DFT results

Within SevenNet-l3i5 (machine-learned potential), ordered HgTe0.5Se0.5 (P-4m2, no. 115) is found to have an elastic Debye temperature of 125.0 K.